Calculated properties

α-cristobalite SiO2(101) with 4.9 single silanols per nm², etch step (*CH2)(*O)2SiF + HF(g) → (*CH2)(*O)SiF2 + *OH (HF breaking the Si-O back bond; CH2 in place of one of the site's O neighbours), 1.63 nm² cell by r2SCAN+rVV10 → energy of the highest occupied state of the initial slab, referenced to vacuum -8.18 eV, position of the slab's lowest empty level prior to reaction, with the vacuum level set to zero -1.49 eV, outward dipole moment of the cell at the TS relative to the unreacted surface 0.00 e Å
Si0.5Ge0.5(100)-(2×1), with one H on each dimer atom, after replacing 1.6 H per nm² by Cl, 1.23 nm² cell by HSE06//r2SCAN+rVV10 (remark: one random arrangement of the alloy; r2SCAN+rVV10 missed its lab check on level shifts) → E_HOMO of the slab (vs. vacuum level) -5.63 eV, E_CBM − E_vac of the slab -3.81 eV
amorphous Al₂O₃ with 7.2 OH/nm², inhibitor layer of butyl(dimethylamino)dimethylsilane (bound by SiMe2(nBu)(NMe2) + H* → SiC6H15* + C2H7N), 0.9 molecules per nm² in a 1.11 nm² surface cell by r2SCAN+rVV10 (remark: one patch of a glass that a learned potential made; the slab has a lower form) → absolute energy of the slab's highest occupied level (vs. vacuum) -6.28 eV, conduction-band edge of the slab with respect to the vacuum level -2.16 eV
fluorinated anatase TiO2(101), with 5.2 terminal F and 5.2 bridging F per nm², etch step *TiF2 + *O + HF(g) + HF(g) → *TiF2-F + *O-H + HF(g) (HF splitting its H-F bond over TiF2 and O, with a second HF as the proton's relay), A_cell = 1.16 nm² by r2SCAN+rVV10 → vacuum-aligned highest occupied level of the product slab, free of gaseous products -9.67 eV, slab LUMO energy vs. vacuum after reaction, with any gas-phase product removed -6.74 eV, shift in the out-of-plane dipole per cell relative to the pre-step surface (positive toward vacuum, after reaction and loss of any volatile product) 0.00 e Å
dimerized Ge(100)-(2×1) with one terminal Ge-F bond per dimer atom, etch step (*Ge)2(*GeF)GeF + F2(g) → (*Ge)2GeF2 + *GeF2 (F2 breaking the Ge-Ge dimer bond), A_cell = 1.28 nm² by r2SCAN+rVV10 (remark: its k-points omit Γ, so the gap may be too wide) → energy of the highest occupied state of the initial slab, referenced to vacuum -7.30 eV, position of the slab's lowest empty level prior to reaction, with the vacuum level set to zero -5.94 eV, vacuum-aligned highest occupied level of the product slab, free of gaseous products -7.32 eV, slab LUMO energy vs. vacuum after reaction, with any gas-phase product removed -5.96 eV
β-Si₃N₄(0001) with 6.0 × 10¹⁴ NH₂/cm² and 6.0 × 10¹⁴ NH/cm², etch step (*N)2GeF2 + HF(g) + H2O(g) → (*N)GeF3···*NH + H2O(g) (HF adding across the Ge-N back bond, with H2O as the proton's relay; once the site has reacted with 1 HF; Ge in place of the reacting Si atom; the site also has a dative bond to *NH2), A_cell = 1.50 nm² by r2SCAN+rVV10 → energy of the highest occupied state of the initial slab, referenced to vacuum -4.73 eV, position of the slab's lowest empty level prior to reaction, with the vacuum level set to zero -0.80 eV, outward dipole moment of the cell at the TS relative to the unreacted surface -0.40 e Å
mono-H-terminated Si(100)-(2×1) (one H bonded to each dimer atom) following adsorption of 3.4 HF per nm², 1.18 nm² slab cell by HSE06//r2SCAN+rVV10 (remark: a rebuilt layer, which a real surface needn't reach; r2SCAN+rVV10 missed its lab check on level shifts) → E_HOMO of the slab (vs. vacuum level) -6.15 eV, E_CBM − E_vac of the slab -4.12 eV
adsorbate-free GaN(10-10), etch step PF3(g) → F (on 1 Ga) + PF2 (on 1 Ga and 1 N) (PF3 breaking its P-F bond), A_cell = 0.99 nm² by r2SCAN+rVV10 → energy of the highest occupied state of the initial slab, referenced to vacuum -5.88 eV, position of the slab's lowest empty level prior to reaction, with the vacuum level set to zero -3.96 eV, change in surface-normal dipole per cell with products adsorbed vs. the pre-reaction surface (outward positive) -0.27 e Å
hydroxylated bixbyite In₂O₃(111) with a bridging OH coverage of 3.4 per nm², in which 2.3 OH per nm² have been replaced by Cl, 1.78 nm² slab cell by r2SCAN+rVV10 → E_HOMO of the slab (vs. vacuum level) -7.08 eV, E_CBM − E_vac of the slab -5.21 eV
monoclinic HfO₂(-111) bearing 2.3 terminal and 2.3 bridging OH groups per nm², after uptake of 6.1 HF per nm², 1.31 nm² slab cell by r2SCAN+rVV10 (remark: a rebuilt layer, which a real surface needn't reach) → E_HOMO of the slab (vs. vacuum level) -7.19 eV, E_CBM − E_vac of the slab -2.32 eV
fluorinated monoclinic ZrO2(-111), with 18.0 F per nm², etch step HBr(g) → Br (on 1 Zr) + H (on 1 O) (HBr splitting its H-Br bond, starting over Zr and O), A_cell = 1.33 nm² by r2SCAN+rVV10 (remark: the surface is metastable, as it has a lower form) → energy of the highest occupied state of the initial slab, referenced to vacuum -9.62 eV, position of the slab's lowest empty level prior to reaction, with the vacuum level set to zero -4.91 eV, outward dipole moment of the cell at the TS relative to the unreacted surface -0.08 e Å
initially bare diamond(100), with symmetric dimers (2×1), after adsorbing 4.0 F per nm², 1.01 nm² cell by r2SCAN+rVV10 (remark: r2SCAN+rVV10's magnetism here may be an artefact; this method missed its lab check on level shifts) → E_HOMO of the slab (vs. vacuum level) -6.58 eV, E_CBM − E_vac of the slab -4.46 eV